Computed values

At the DD-PBE0 on HSE06 geometries level, a Mg–vacancy defect pair (Mg_In–V_In) in bixbyite indium oxide (charge -1, spin 1/2, on the In site with 6 O at a mean 2.18 Å and the In site with 6 O at a mean 2.19 Å, about C1 symmetry, nucleus: In with 6 O at 2.14 to 2.42 Å, 3.28 Å from the atom with the most spin) (remark: the isotropic part lacks core polarization) shows an indium-115 isotropic HFC constant of -30.0 MHz and a b(¹¹⁵In) (A∥ = a + 2b) of 0.66 MHz.
At the DD-PBE0 on HSE06 geometries level, a Sn–vacancy defect pair (Sn_In–V_In) in monoclinic IGZO (P2/m, No. 10) (Ga and Zn ordered in rows, charge -1, spin 1/2, on the In site with 6 O at a mean 2.19 Å and the In site with 6 O at a mean 2.19 Å, about C1 symmetry, nucleus: In with 6 O at 2.14 to 2.22 Å, 5.07 Å from the atom with the most spin) (remark: the isotropic part lacks core polarization) shows an indium-115 isotropic HFC constant of -5.11 MHz and a b(¹¹⁵In) (A∥ = a + 2b) of 0.25 MHz.